First-principles data

crystal  functional  remark  result
Im-3m Li(100) on P42/mnm MgF2(100)  r2SCAN+rVV10  this method failed a lab check: work of separation  interfacial work of separation 0.53 J/m2
hexagonal BeO(11-20)/hexagonal CaAgP(10-10) stack  r2SCAN+rVV10 with HSE06 band edges  -  valence band discontinuity ΔE_v (positive if higher in the film) -5.27 eV; conduction band discontinuity ΔE_c (positive if higher in the film) 4.18 eV